{"compound": "MgCp2 adsorbed on bare bixbyite Y2O3(111)", "system": "molecular adsorption, coverage 0.52 nm⁻²", "method": "rev-vdW-DF2//r2SCAN+rVV10", "remark": "not checked against measurements; partly dissociated, with a bond stretched by over 18%", "ΔE_ads (negative means binding) [eV]": -1.99}
{"compound": "RuCp2 adsorbed on chlorinated monoclinic HfO2(-111), with 2.3 terminal Cl and 6.9 bridging Cl per nm²", "system": "coverage 0.76 per nm², intact", "method": "RPBE-D3//r2SCAN+rVV10", "remark": "not checked against measurements", "ΔE_ads (negative means binding) [eV]": -0.44}